Simulation summary

When 0.7 um Al<sub>3</sub>InP<sub>4</sub> (dopant conc. 3E+16 cm-3) is calculated with PBE phonon scattering with HSE06-matched bands in an energy-diffusion equation, the drift velocity of electrons at the breakdown electric field is 0.660 10⁷ cm/s.